DFT results

cubic cesium calcium bromide, -0.5% uniaxial strain along [001] | r²SCAN | strain energy 0.169 meV atom⁻¹ | σ (uniaxial, tension positive) -0.242 GPa
AsCa2PS6 in R3, -1% biaxial strain in the (0001) plane | r²SCAN+D3(BJ) | strain energy 1.410 meV atom⁻¹ | direction-averaged in-plane stress σip (positive for tension) -0.951 GPa
Al4InP5 in R3m, -0.5% biaxial strain in the (0001) plane | BLYP+D3(BJ) | strain energy 0.593 meV atom⁻¹ | direction-averaged in-plane stress σip (positive for tension) -0.899 GPa
GaSe3Sn in P-31m, +1.5% biaxial strain in the (0001) plane, other dimensions held | r²SCAN+D3(BJ) | strain energy 5.149 meV atom⁻¹ | direction-averaged in-plane stress σip (positive for tension) 2.039 GPa
PtRuScZr in F-43m, +1% biaxial strain in the (001) plane | MS2 (remark: doubtful) | strain energy -0.555 meV atom⁻¹
S2SeTeZn4 in Pm, +0.8% uniaxial strain along [100] | LDA | strain energy 0.509 meV atom⁻¹ | σ (uniaxial, tension positive) 0.950 GPa
delta-AuSn in P63/mmc, +2.4% biaxial strain in the (0001) plane, other dimensions held | GGA-PBEsol (remark: doubtful) | strain energy 14.99 meV atom⁻¹
AlGaS2Se in Cm, +0.5% biaxial strain in the (100) plane | GGA-PBEsol | strain energy 0.229 meV atom⁻¹ | direction-averaged in-plane stress σip (positive for tension) 0.432 GPa